First-principles data

| Formula | Space group | System | Theory | Remark | Result |
|---|---|---|---|---|---|
| amorphous In-Zn oxide (In:Zn = 1:5) | - | Zn atom (neighbours O at 1.90, 1.91 and 1.93 Å; nearest metal Zn at 3.09 Å; 2.34 Å from the defect) at an O vacancy (charge +2; the missing O was bonded to 4 Zn; nearest metals Zn at 1.9 Å, Zn at 2.3 Å, Zn at 2.3 Å, Zn at 2.6 Å and Zn at 3.1 Å) | LAK on r2SCAN geometries | such values missed their lab check; a learned potential made the glass | ⁶⁷Zn quadrupolar coupling constant C_Q 52.6 MHz; electric-field-gradient (EFG) asymmetry η 0.27 |
| amorphous InGaZnO4 (cooled at 270 K/ps) | - | O atom (bonded to 1 In and 3 Zn at 1.89 to 2.23 Å), defect-free, quenched sample 1 | r2SCAN with semicore states | such values missed their lab check; a learned potential made the glass | C_Q(¹⁷O) 2.11 MHz |
| amorphous SiO2 with an areal OH density of 4.1 groups/nm² | - | reaction O-H* + (O)2AlMe* → (O)3Al* + CH4 (later ligand exchange; following O-H* + AlMe3 → O-AlMe2* + CH4 and then O-H* + O-AlMe2* → (O)2AlMe* + CH4; the grafted Al is bonded to two O and one OH of the surface), 1.45 nm² surface cell | ωB97M-V//r2SCAN+rVV10 | not checked against measurements; one patch of a glass that a learned potential made | reaction energy ΔEr to the isolated products 0.08 eV |
| reaction Cu(dmap)2* + H* → Cu(dmap)* + Hdmap* on Cu(111) | - | Hdmap: 1-dimethylamino-2-propanol, dmap: 1-dimethylamino-2-propoxide | RPBE//rev-vdW-DF2 | the saddle is only one stage's, and another may be higher; DFT didn't follow the whole path | energy barrier measured from the isolated adsorbed reactants 0.86 eV |
| aminated monoclinic HfO2(001) (bridging NH2: 3.8 nm⁻², bridging OH: 3.8 nm⁻²) | - | Cl atom (in ClMoO2; bonded to Mo; accepting an H bond from N) of the adsorbed product of the step N-H* + MoO2Cl2 → N-MoO2Cl* + HCl, coverage = 0.95/nm2 | HSE06 ΔSCF on r2SCAN+rVV10 geometries | its lab check passed, but had no case like this; the surface is metastable, as it has a lower form; the product may have lower forms | Cl 2p3/2 core-electron binding energy (CEBE) from the adsorbate-free substrate's vacuum level on a scale anchored to one measured line 202.99 eV |
| Si(100) 2×1 with both atoms of every dimer bearing one H | - | etch step (*Ge)(*Si)(*SiH)SiF + HF(g) → (*Ge)(*Si)SiF2 + *SiH2 (HF breaking the Si-Si dimer bond; Ge in place of one of the site's Si neighbours), 1.18 nm² surface cell | HSE06-D3(BJ)//r2SCAN+rVV10 | r2SCAN+rVV10 missed its lab check on barriers | activation barrier relative to the adsorbed state 1.56 eV; ΔETS (relative to the separated reactants) 1.23 eV; reverse activation energy 2.62 eV |
| amorphous oxide of In and Ga in the atomic ratio 1:1 | - | O atom (bonded to 1 In and 3 Ga; 2.74 Å from the defect) at interstitial H (charge -1; as a hydroxyl; nearest metals Ga at 2.4 Å, Ga at 2.4 Å, Ga at 2.6 Å, In at 2.9 Å and In at 3.1 Å) | r2SCAN meta-GGA | such values missed their lab check; a learned potential made the glass; it may ionize in a larger cell; metals trap two of the electrons, and in HSE06 such forms are almost never as stable as charge +1; includes a lasting rearrangement of the glass | C_Q(¹⁷O) -3.35 MHz; electric-field-gradient (EFG) asymmetry η 0.57 |
| CH3CHOH* dissociation to CH2CHOH* + H* at the (110) surface of molybdenum | - | - | harmonic transition-state theory on optB88-vdW//rev-vdW-DF2 | the same calculation in rev-vdW-DF2 missed its lab check on barriers | log10 k_fwd (s⁻¹) at 200 °C 9.2; log10 k_fwd (s⁻¹) at 300 °C 9.9; log10 k_fwd (s⁻¹) at 400 °C 10.3; lg(k_rev/s⁻¹) at 300 °C, site-normalised, unit coverages 5.0 |
| reaction Ti(N(CH3)2)4(g) + 2 SiH2Cl2(g) → TiSi2(s) + 4 CH3NCH2(g) + 2 H2(g) + 4 HCl(g) | - | - | ωB97M(2) with measured sublimation enthalpies and rev-vdW-DF2's formation energy of the solid | the same calculation in ωB97M-V missed its lab check | heat of reaction at 298 K (ΔH) 6.85 eV |
| CH3-covered Ir(211) | - | surface cell area 1.09 nm² | rev-vdW-DF2 | - | average binding energy per adsorbate at 0.9 per nm², with negative meaning bound -2.71 eV; average binding energy per adsorbate at 3.7 per nm², with negative meaning bound -2.59 eV; average binding energy per adsorbate at 5.5 per nm², with negative meaning bound -2.42 eV; average binding energy per adsorbate at 6.4 per nm², with negative meaning bound -2.38 eV; average binding energy per adsorbate at 8.2 per nm², with negative meaning bound -2.27 eV; average binding energy per adsorbate at 9.1 per nm², with negative meaning bound -2.19 eV |
| amorphous Si3N4 with 4.3 NH2 and 4.3 NH per nm² | - | H2 adsorbed on a full inhibitor layer of acetic acid (bound by AcOH + NH2* → C2H3O2* + NH3; 4.3 per nm²), 1.16 nm² cell | r2SCAN+rVV10 | one patch of a glass that a learned potential made; the slab has a lower form | adsorption-induced dipole moment per cell, positive if its positive end points away from the surface 0.00 e Å; ZPE correction to the adsorption energy 0.05 eV; entropy change on adsorption (harmonic approximation, 250 °C, 1 bar) -70 J/(mol K) |
| the gas-phase dissociative ionization e⁻ + SiHClBrI → SiClBrI + H⁺ + 2 e⁻ | - | - | PBE0-D3(BJ)//ωB97X-D3(BJ) | not checked against measurements | Eth (thermochemical, 0 K) 17.13 eV |
| Al3Y | P63/mmc | Y vacancy | r2SCAN meta-GGA | - | relaxation volume in a 288-site supercell -13.2 Å3; distance from the vacancy to the nearest Al atom 2.88 angstrom |
| amorphous In-Ga-Zn oxide (In:Ga:Zn = 2:1:3) | - | O atom (bonded to 2 In and 1 Ga; 2.83 Å from the defect) at an O vacancy holding two H (charge +2; as one H on metal and a hydroxyl; the missing O was bonded to 1 In and 3 Zn; nearest metals Zn at 1.7 Å, Zn at 2.2 Å, Zn at 2.2 Å, In at 2.5 Å and Zn at 3.0 Å) | LAK on r2SCAN geometries | such values missed their lab check; a learned potential made the glass | C_Q(¹⁷O) 2.66 MHz |
| W2N (ditungsten nitride) | I41/amd, #141 | silicon atoms randomly occupying tungsten lattice sites, c = 12.0/100 per lattice site, or 18% relative to W sites only, static ions, directional average | r2SCAN + Kubo-Greenwood on PBEsol geometries | not checked against measurements; many defects may have changed form on relaxing; not fully relaxed | residual resistivity ρ0 169 μΩ-cm; ρ_res/c (c = defect concentration) 14 μΩ cm per % of sites |
| CHOH* dissociation to COH* + H* at the (111) surface of rhodium | - | - | harmonic transition-state theory on r2SCAN+rVV10//rev-vdW-DF2 | the same calculation in rev-vdW-DF2 missed its lab check on barriers; the slab's lower magnetic state isn't used | log10 k_fwd (s⁻¹) at 200 °C 13.0; log10 k_fwd (s⁻¹) at 300 °C 13.1; log10 k_fwd (s⁻¹) at 400 °C 13.1; lg(k_rev/s⁻¹) at 300 °C, site-normalised, unit coverages 3.0 |